Sn at the Σ5 (310)[001] symmetric tilt grain boundary in bcc W, substituting for W, 3.15 solute atoms per nm² by DFT (r2SCAN) => shortest Sn-W distance 2.73 Å, Bader charge of the Sn solute -0.05 e, expansion normal to the boundary, relative to the clean one 0.13 Å